First-principles data

GaPtCa [P-6m2] by MS-PBEl (remark: doubtful: it includes the strain energy of another functional's geometry) → formation energy -0.82 eV per atom
CuAg2TaSSe3 [Cm] by HSE06 hybrid DFT (remark: doubtful: it includes the strain energy of another functional's geometry) → formation energy -0.61 eV per atom